compound, symmetry, functional, volume [Å³ per atom]
TcPm₆O₁₂, R3̄, r²SCAN, 14.8